{"formula": "amorphous In2O3", "case": "O atom (bonded to 4 In; 3.16 Å from the defect) at interstitial H (charge +1; as a hydroxyl; nearest metals In at 2.5 Å, In at 2.6 Å, In at 2.7 Å, In at 2.7 Å and In at 2.7 Å)", "xc": "LAK on r²SCAN geometries", "remark": "such values missed their lab check; a learned potential made the glass; the sign means little, as η is near 1", "oxygen-17 quadrupolar coupling C_Q [MHz]": 2.24}
{"formula": "low-density a-InGaZnO4 model with ρ = 4.75 g·cm⁻³", "case": "O atom (bonded to 2 In, 1 Ga and 1 Zn; 1.93 Å from the defect) at interstitial H (charge -1; as a hydroxyl; nearest metals Zn at 2.3 Å, In at 2.6 Å, In at 2.7 Å, In at 2.8 Å and Ga at 2.9 Å)", "xc": "HSE06 on r²SCAN geometries", "remark": "such values missed their lab check; a learned potential made the glass; metals trap two of the electrons, and in HSE06 such forms are almost never as stable as charge +1; includes a lasting rearrangement of the glass", "oxygen-17 quadrupolar coupling C_Q [MHz]": 2.83}
{"formula": "non-crystalline In–Ga–Zn oxide with [In]:[Ga]:[Zn] = 1:1:2", "case": "O atom (bonded to 1 Ga and 2 Zn; to 1 Ga and 3 Zn without the defect; 2.73 Å from the defect) at an O vacancy holding one H (charge +1; as H on metal; the missing O was bonded to 1 Ga and 2 Zn; nearest metals Zn at 1.7 Å, Zn at 1.8 Å, Ga at 2.6 Å, Zn at 3.1 Å and Ga at 3.2 Å)", "xc": "LAK on r²SCAN geometries", "remark": "such values missed their lab check; a learned potential made the glass", "oxygen-17 quadrupolar coupling C_Q [MHz]": -2.87}
{"formula": "non-crystalline In–Ga–Zn oxide with [In]:[Ga]:[Zn] = 3:1:2", "case": "O atom (bonded to 3 In and 1 Zn; 3.11 Å from the defect) at an O vacancy holding one H (charge -1; as H on metal; the missing O was bonded to 2 In and 2 Zn; nearest metals In at 1.3 Å, In at 1.7 Å, In at 2.8 Å, Zn at 3.8 Å and Ga at 3.8 Å)", "xc": "r2SCAN", "remark": "such values missed their lab check; a learned potential made the glass; metals trap two of the electrons, and in HSE06 such forms are almost never as stable as charge +1; the sign means little, as η is near 1", "oxygen-17 quadrupolar coupling C_Q [MHz]": 1.73, "electric field gradient asymmetry parameter": 0.95}
{"formula": "non-crystalline In–Ga–Zn oxide with [In]:[Ga]:[Zn] = 1:3:2", "case": "O atom (bonded to 1 In, 2 Ga and 1 Zn; 2.60 Å from the defect) at an O vacancy (charge +2; the missing O was bonded to 1 In, 1 Ga and 1 Zn; nearest metals Zn at 1.7 Å, Ga at 2.0 Å, In at 2.3 Å, Ga at 2.6 Å and Ga at 2.8 Å)", "xc": "r2SCAN", "remark": "such values missed their lab check; a learned potential made the glass", "oxygen-17 quadrupolar coupling C_Q [MHz]": 4.95, "electric field gradient asymmetry parameter": 0.22}
{"formula": "non-crystalline In–Ga–Zn oxide with [In]:[Ga]:[Zn] = 2:1:1", "case": "O atom (bonded to 1 In, 1 Ga and 2 Zn; to 1 In, 1 Ga and 1 Zn without the defect; 3.39 Å from the defect) at interstitial H (charge -1; as a hydroxyl; nearest metals Ga at 2.3 Å, Zn at 2.5 Å, In at 2.7 Å, In at 2.8 Å and Zn at 2.8 Å)", "xc": "r2SCAN", "remark": "such values missed their lab check; a learned potential made the glass; it may ionize in a larger cell; metals trap two of the electrons, and in HSE06 such forms are almost never as stable as charge +1; includes a lasting rearrangement of the glass", "oxygen-17 quadrupolar coupling C_Q [MHz]": 3.28, "electric field gradient asymmetry parameter": 0.34}
{"formula": "non-crystalline In–Ga–Zn oxide with [In]:[Ga]:[Zn] = 5:1:3", "case": "O atom (bonded to 2 In and 2 Zn; 2.51 Å from the defect) at interstitial H (charge +1; as a hydroxyl; nearest metals Ga at 2.4 Å, Zn at 2.5 Å, Zn at 2.6 Å, Zn at 3.1 Å and Ga at 3.2 Å)", "xc": "r2SCAN", "remark": "such values missed their lab check; a learned potential made the glass; includes a lasting rearrangement of the glass; the sign means little, as η is near 1", "oxygen-17 quadrupolar coupling C_Q [MHz]": 1.31, "electric field gradient asymmetry parameter": 0.95}
{"formula": "a-InZnO (In:Zn = 2:1)", "case": "O atom (bonded to 3 In; 2.56 Å from the defect) at an O vacancy holding one H (charge -1; as H on metal; the missing O was bonded to 3 In; nearest metals In at 1.5 Å, In at 2.1 Å, In at 2.4 Å, Zn at 2.4 Å and In at 3.6 Å)", "xc": "HSE06 on r²SCAN geometries", "remark": "such values missed their lab check; a learned potential made the glass; it may ionize in a larger cell; metals trap two of the electrons, and in HSE06 such forms are almost never as stable as charge +1; includes a lasting rearrangement of the glass", "oxygen-17 quadrupolar coupling C_Q [MHz]": 5.86}
{"formula": "a-InZnO (In:Zn = 1:1)", "case": "O atom (bonded to 2 In and 2 Zn; to 3 In and 1 Zn without the defect; 3.79 Å from the defect) at interstitial H (charge +1; as a hydroxyl; nearest metals Zn at 2.2 Å, Zn at 2.4 Å, Zn at 2.5 Å, In at 2.6 Å and In at 2.7 Å)", "xc": "LAK on r²SCAN geometries", "remark": "such values missed their lab check; a learned potential made the glass; includes a lasting rearrangement of the glass; the sign means little, as η is near 1", "oxygen-17 quadrupolar coupling C_Q [MHz]": -1.67}
{"formula": "amorphous Ga2O3", "case": "O atom (bonded to 3 Ga; 2.76 Å from the defect) at an O vacancy holding one H (charge +1; as H on metal; the missing O was bonded to 4 Ga; nearest metals Ga at 1.8 Å, Ga at 2.1 Å, Ga at 2.2 Å, Ga at 2.3 Å and Ga at 3.4 Å)", "xc": "r2SCAN", "remark": "such values missed their lab check; a learned potential made the glass", "oxygen-17 quadrupolar coupling C_Q [MHz]": 3.98, "electric field gradient asymmetry parameter": 0.35}
{"formula": "amorphous In-Ga-Zn oxide (In:Ga:Zn = 5:1:6)", "case": "O atom (of a hydroxyl; neighbours Zn at 2.05 Å (which has 4 O), In at 2.37 Å (5 O), In at 2.41 Å (6 O); H at 0.970 Å; 0.97 Å from the defect) at interstitial H (charge -1; as a hydroxyl; nearest metals Zn at 2.4 Å, Zn at 2.5 Å, In at 2.6 Å, In at 2.6 Å and In at 3.1 Å)", "xc": "LAK on r²SCAN geometries", "remark": "such values missed their lab check; a learned potential made the glass; it may ionize in a larger cell; metals trap two of the electrons, and in HSE06 such forms are almost never as stable as charge +1; includes a lasting rearrangement of the glass", "oxygen-17 quadrupolar coupling C_Q [MHz]": -6.75, "electric field gradient asymmetry parameter": 0.38}
{"formula": "non-crystalline In–Ga–Zn oxide with [In]:[Ga]:[Zn] = 4:2:3", "case": "O atom (bonded to 4 Zn; 3.61 Å from the defect) at an O vacancy (charge 0; the missing O was bonded to 1 In, 1 Ga and 2 Zn; nearest metals Ga at 1.7 Å, Zn at 1.9 Å, Zn at 2.0 Å, In at 2.9 Å and Ga at 3.2 Å)", "xc": "r2SCAN", "remark": "such values missed their lab check; a learned potential made the glass", "oxygen-17 quadrupolar coupling C_Q [MHz]": -1.59, "electric field gradient asymmetry parameter": 0.57}
{"formula": "amorphous In-Ga oxide (In:Ga = 2:1)", "case": "O atom (bonded to 1 In and 2 Ga; 2.75 Å from the defect) at an O vacancy (charge +2; the missing O was bonded to 1 In and 2 Ga; nearest metals Ga at 2.3 Å, Ga at 2.4 Å, In at 2.4 Å, Ga at 3.1 Å and Ga at 3.1 Å)", "xc": "LAK on r²SCAN geometries", "remark": "such values missed their lab check; a learned potential made the glass; the structure isn't a minimum in HSE06; includes a lasting rearrangement of the glass", "oxygen-17 quadrupolar coupling C_Q [MHz]": 5.75}